DFT results

r²SCAN+U+rVV10 gives Co3TeO8 (R-3m) an average Co Bader charge of 1.55 e, an average Te Bader charge of 3.31 e and an average O Bader charge of -1.00 e. r²SCAN+U gives tavorite LiVPO4F an average Li Bader charge of 0.92 e, an average V Bader charge of 2.08 e, an average P Bader charge of 3.89 e, an average O Bader charge of -1.53 e and an average F Bader charge of -0.78 e. r²SCAN gives Sn3Ca (P4mm) an average Ca Bader charge of 1.34 e and an average Sn Bader charge of -0.45 e. r²SCAN predicts that InPt2Mg2Sc5 (P4/mbm) has an average Sc Bader charge of 1.42 e, an average Mg Bader charge of 0.59 e, an average Pt Bader charge of -3.08 e and an average In Bader charge of -2.15 e. r²SCAN+U predicts that vanadomalayaite (VCaSiO5) has an average Ca Bader charge of 1.64 e, an average V Bader charge of 2.28 e, an average Si Bader charge of 3.31 e and an average O Bader charge of -1.45 e. r²SCAN+rVV10 gives K2GeTe5 (I4/mcm) an average K Bader charge of 0.79 e, an average Ge Bader charge of 0.44 e and an average Te Bader charge of -0.41 e. r²SCAN gives CuAg2Zn6 (Cmmm) an average Cu Bader charge of -0.21 e, an average Ag Bader charge of -0.28 e and an average Zn Bader charge of 0.13 e. r²SCAN+rVV10 predicts that C2H5Cu2N5O5S (P21/c) has an average Cu Bader charge of 1.19 e, an average C Bader charge of 1.62 e, an average O Bader charge of -1.36 e, an average N Bader charge of -1.08 e, an average H Bader charge of 0.51 e and an average S Bader charge of 4.04 e. r²SCAN+U predicts that CuAg2LaF8 (P-1) has an average Ag Bader charge of 1.07 e, an average La Bader charge of 2.39 e, an average Cu Bader charge of 1.41 e and an average F Bader charge of -0.74 e. r²SCAN+U+rVV10 predicts that V2IBr3 (C2/m) has an average V Bader charge of 1.31 e, an average I Bader charge of -0.59 e and an average Br Bader charge of -0.68 e. r²SCAN predicts that Sr2Pd3Ge2 (C2/m) has an average Sr Bader charge of 1.37 e, an average Pd Bader charge of -0.67 e and an average Ge Bader charge of -0.36 e. r²SCAN+rVV10 predicts that NbCs2Cl5F (I4mm) has an average Cs Bader charge of 0.88 e, an average Nb Bader charge of 2.31 e, an average Cl Bader charge of -0.68 e and an average F Bader charge of -0.68 e. r²SCAN+U gives PuCa3Na2O6 (C2/m) an average Na Bader charge of 0.86 e, an average Ca Bader charge of 1.53 e, an average Pu Bader charge of 2.33 e and an average O Bader charge of -1.44 e. r²SCAN gives Y5Pd4Au (P4/mmm) an average Y Bader charge of 1.67 e, an average Pd Bader charge of -1.66 e and an average Au Bader charge of -1.70 e. r²SCAN gives Zr6NiAu2 (P-62m) an average Zr Bader charge of 1.02 e, an average Ni Bader charge of -1.98 e and an average Au Bader charge of -2.06 e. r²SCAN gives Ga2InLa5 (I4/mcm) an average La Bader charge of 1.04 e, an average In Bader charge of -2.00 e and an average Ga Bader charge of -1.59 e.